| formula | symmetry | system | lab value | functional | remark | result |
|---|---|---|---|---|---|---|
| Ru₂NiAl | No. 225 | (001) biaxial strain, ε_∥ = +1%, ε_⊥ = 0 | - | r2SCAN | - | mean nearest-neighbour distance 2.564 Å; shortest Ni–neighbor distance in the first coordination shell 2.564 Å; longest Ni–neighbour distance in the first coordination sphere 2.564 Å |
| IrCo2Pt2 | P4/n | - | - | PBEsol+DMFT | - | largest persistent d-electron local moment in the paramagnet 0.960 μB; maximum equal-time d-shell moment 1.706 μB; quasiparticle mass renormalisation 2.068 |
| Ca2RhZnO6 | C2/m | at 10 GPa | - | PBEsol+DMFT | - | largest persistent d-electron local moment in the paramagnet 1.495 μB; maximum equal-time d-shell moment 2.035 μB |
| ScAgV2O7 | C2 | - | - | r2SCAN | - | volume 14 Å3/atom |
| Mg3ZnV2O8 | R-3m | - | - | TASK | - | maximum local spin moment 1.111 μB |
| BaMoWO₆ | No. 163 | - | - | r2SCAN | - | volume 15 Å3/atom |
| Sc₄ZrN₅ | No. 87 | - | - | PET-OMAD-S (machine-learned potential) | - | volume 11 Å3/atom |
| Ir₃AgCu₂Al₂ | No. 47 | - | - | MACE-MPA-0 (machine-learned potential) | - | formation energy from the elements -0.3 eV/atom |
| Hf₂MoCd | No. 123 | at the lattice parameters of Hf₂MoIn | - | r2SCAN | - | elastic stiffness c13 89.08 GPa; elastic stiffness c33 147.9 GPa; elastic stiffness c44 46.02 GPa; ν_VRH 0.322; polycrystalline longitudinal sound velocity 3.970 km s⁻¹; polycrystalline shear wave velocity 2.034 km s⁻¹ |
| Cd₂SnSTeSe | No. 63 | - | - | r2SCAN | - | formation energy from the elements -0.5 eV/atom |
| YRu3AlAs | P-6m2 | - | - | PET-OMat-S (machine-learned potential) | - | lowest optical-branch frequency at the BZ center (negative for an imaginary mode) -63.99 cm-1 |
| Ga₃Al₅PAs₇ | No. 160 | under an applied pressure of 3 GPa | - | HSE06 | - | volume 22 Å3/atom |
| Mg2In3 | R-3m | -3% biaxial strain in the (11-20) plane | - | PBEsol | - | volume 23 Å3/atom |
| TaNbGaC | Pm | - | - | LDA | doubtful: it includes the strain energy of another functional's geometry | formation energy from the elements -0.6 eV/atom |
| Zr₂CoZn | No. 123 | - | - | PBEsol+DMFT | not the ground state | largest persistent d-electron local moment in the paramagnet 0.549 μB; maximum equal-time d-shell moment 1.531 μB |
| CO2 | P42/mnm | - | CO2 (solid, Pa-3): Young's modulus = 13.12 GPa (80 K) | PET-OMAD-S+D3(BJ) (machine-learned potential) | - | Voigt–Reuss–Hill shear modulus 3.25 GPa; Young's modulus (Voigt–Reuss–Hill average) 8.13 GPa; elastic stiffness c11 7.21 GPa; elastic stiffness c12 3.17 GPa; elastic stiffness c13 5.88 GPa; elastic stiffness c33 9.12 GPa |
| Hg₃GeO₄ | No. 1 | - | - | HSE06+D3(BJ) | - | calculated smallest direct gap 3.217 eV |
| Ti₂Ni₆B | No. 225 | - | - | PET-OMat-S (machine-learned potential) | - | formation energy from the elements -0.4 eV/atom |
| SnHg₂Cd₃Se₆ | No. 5 | at the lattice parameters of SnHg₂Zn₃Se₆ | - | HSE06 | - | near-Fermi-level density of states (DOS, window half-width ≈ 0.4 eV) 0.109 states/eV per atom |
| Ba2MgAgAl4 | C2/m | +1.6% uniaxial strain along [010], other dimensions held | - | r2SCAN | - | mean nearest-neighbour distance 2.926 Å |
| Hf3Ti3CoSeS | P-6 | - | - | PBEsol+DMFT | - | largest persistent d-electron local moment in the paramagnet 0.131 μB; maximum equal-time d-shell moment 1.615 μB; quasiparticle mass renormalisation 1.144 |
| RuCo2Ni | Cm | - | - | OFR2 | - | net magnetic moment μ 0.9 μ_B/atom |
| Fe7Pb | I4/mmm | - | - | HSE03 | - | near-Fermi-level density of states (DOS, window half-width ≈ 0.2 eV) 0.462 states/eV per atom; DOS spin polarization near E_F -48.96 %; maximum local spin moment 2.997 μB |
| Pb₄CdS₂Se₃ | No. 160 | - | - | PET-OMat-S (machine-learned potential) | - | formation energy from the elements -0.5 eV/atom |